Simulation summary

Calculations on a Zn atom (bonded to 4 O; 1.96 Å from the defect) at an O vacancy (charge +2; the missing O was bonded to 4 Zn; nearest metals Zn at 2.0 Å, Zn at 2.2 Å, Zn at 2.6 Å, Zn at 2.9 Å and Zn at 3.3 Å) in amorphous oxide of Ga and Zn in the atomic ratio 1:5 with LAK on r²SCAN geometries (remark: such values missed their lab check; a learned potential made the glass) yield a ⁶⁷Zn quadrupole coupling constant (C_Q) of -14.4 MHz.
With HSE06 on r²SCAN geometries, we obtain for a Zn atom (bonded to 4 O at 1.93 to 2.06 Å) in amorphous Ga-Zn oxide (Ga:Zn = 5:1) (defect-free, quenched sample 5) (remark: such values missed their lab check; a learned potential made the glass) a ⁶⁷Zn quadrupole coupling constant (C_Q) of 25.5 MHz.
With DFT (r2SCAN), we obtain for a Zn atom (bonded to 4 O; 2.67 Å from the defect) at interstitial H (charge -1; as H on metal; nearest metals Ga at 1.7 Å, Zn at 1.7 Å, Zn at 2.7 Å, Ga at 3.3 Å and Ga at 3.3 Å) in InGaZnO4 in the amorphous state (remark: such values missed their lab check; a learned potential made the glass; usually not the lowest form at this charge; includes a lasting rearrangement of the glass) a ⁶⁷Zn quadrupole coupling constant (C_Q) of -19.8 MHz and a ηQ of 0.76.
Calculations on a Zn atom (bonded to 4 O; 3.83 Å from the defect) at an O vacancy (charge 0; the missing O was bonded to 2 Ga and 2 Zn; nearest metals Ga at 1.5 Å, Zn at 1.5 Å, Ga at 1.9 Å, Zn at 2.9 Å and Ga at 3.5 Å) in amorphous oxide of Ga and Zn in the atomic ratio 1:2 with DFT (r2SCAN) (remark: such values missed their lab check; a learned potential made the glass) yield a ⁶⁷Zn quadrupole coupling constant (C_Q) of 16.6 MHz and a ηQ of 0.71.
Calculations on a Zn atom (bonded to 4 O; 3.67 Å from the defect) at an O vacancy holding one H (charge +1; as H on metal; the missing O was bonded to 4 Zn; nearest metals Zn at 1.9 Å, Zn at 2.0 Å, Zn at 2.1 Å, Zn at 2.7 Å and Zn at 3.4 Å) in amorphous In-Zn oxide (In:Zn = 1:3) with LAK on r²SCAN geometries (remark: such values missed their lab check; a learned potential made the glass) yield a ⁶⁷Zn quadrupole coupling constant (C_Q) of -13.5 MHz.
With LAK on r²SCAN geometries, we obtain for a Zn atom (neighbours O at 1.95, 1.98 and 1.99 Å; H at 1.61 Å; nearest metal Zn at 2.82 Å; 1.61 Å from the defect) at interstitial H (charge -1; as H on metal; nearest metals Zn at 1.6 Å, Zn at 1.7 Å, Zn at 2.4 Å, Zn at 2.5 Å and In at 3.1 Å) in amorphous In-Zn oxide (In:Zn = 1:5) (remark: such values missed their lab check; a learned potential made the glass; usually not the lowest form at this charge) a ⁶⁷Zn quadrupole coupling constant (C_Q) of -8.5 MHz and a ηQ of 0.42.
With DFT (r2SCAN), we obtain for a Zn atom (bonded to 4 O; 3.88 Å from the defect) at an O vacancy (charge +2; the missing O was bonded to 1 In, 1 Ga and 2 Zn; nearest metals Zn at 2.1 Å, Zn at 2.3 Å, In at 2.4 Å, Ga at 2.4 Å and Zn at 3.3 Å) in In-Ga-Zn oxide (amorphous, 2:1:3 metal atomic ratio) (remark: such values missed their lab check; a learned potential made the glass) a ⁶⁷Zn quadrupole coupling constant (C_Q) of -31.0 MHz and a ηQ of 0.71.
Calculations on a Zn atom (bonded to 5 O; to 4 O without the defect; 2.52 Å from the defect) at an O vacancy holding two H (charge +2; as one H on metal and a hydroxyl; the missing O was bonded to 3 In and 1 Ga; nearest metals Ga at 1.8 Å, In at 2.2 Å, In at 2.5 Å, In at 2.8 Å and In at 3.6 Å) in amorphous In-Ga-Zn oxide (In:Ga:Zn = 10:1:1) with HSE06 on r²SCAN geometries (remark: such values missed their lab check; a learned potential made the glass; includes a lasting rearrangement of the glass; the sign means little, as η is near 1) yield a ⁶⁷Zn quadrupole coupling constant (C_Q) of -17.5 MHz.
With DFT (r2SCAN), we obtain for a Zn atom (bonded to 3 O; to 4 O without the defect; 1.70 Å from the defect) at an O vacancy (charge 0; the missing O was bonded to 2 In and 2 Zn; nearest metals Zn at 1.7 Å, In at 1.8 Å, In at 2.1 Å, Zn at 2.3 Å and Zn at 3.0 Å) in amorphous oxide of In and Zn in the atomic ratio 1:1 (remark: such values missed their lab check; a learned potential made the glass; the sign means little, as η is near 1) a ⁶⁷Zn quadrupole coupling constant (C_Q) of -18.0 MHz and a ηQ of 0.93.
Calculations on a Zn atom (bonded to 4 O and 1 H; to 4 O without the defect; 1.71 Å from the defect) at an O vacancy with one H 2.9 Å away (charge -1; as H on metal; the missing O was bonded to 4 Zn; the metals nearest to the vacant site are Zn at 1.1 Å, Zn at 1.6 Å, Zn at 2.2 Å, Zn at 3.2 Å and Zn at 3.3 Å) in In-Ga-Zn oxide (amorphous, 1:1:4 metal atomic ratio) with LAK on r²SCAN geometries (remark: such values missed their lab check; a learned potential made the glass; metals trap two of the electrons, and in HSE06 such forms are almost never as stable as charge +1; includes a lasting rearrangement of the glass) yield a ⁶⁷Zn quadrupole coupling constant (C_Q) of 17.3 MHz.
Calculations on a Zn atom (bonded to 4 O; 2.57 Å from the defect) at interstitial H (charge -1; as a hydroxyl; nearest metals Ga at 2.2 Å, Zn at 2.4 Å, Zn at 2.5 Å, Ga at 2.5 Å and Zn at 2.6 Å) in In-Ga-Zn oxide (amorphous, 1:2:1 metal atomic ratio) with DFT (r2SCAN) (remark: such values missed their lab check; a learned potential made the glass; metals trap two of the electrons, and in HSE06 such forms are almost never as stable as charge +1; includes a lasting rearrangement of the glass) yield a ⁶⁷Zn quadrupole coupling constant (C_Q) of -27.8 MHz and a ηQ of 0.60.
With HSE06 on r²SCAN geometries, we obtain for a Zn atom (neighbours O at 1.89, 1.98, 2.01 and 2.48 Å; nearest metal Ga at 2.90 Å; 3.95 Å from the defect) at interstitial H (charge +1; as a hydroxyl; nearest metals Ga at 2.4 Å, Zn at 2.6 Å, Zn at 2.6 Å, Ga at 2.8 Å and Zn at 3.1 Å) in In-Ga-Zn oxide (amorphous, 1:3:6 metal atomic ratio) (remark: such values missed their lab check; a learned potential made the glass) a ⁶⁷Zn quadrupole coupling constant (C_Q) of 40.3 MHz and a ηQ of 0.66.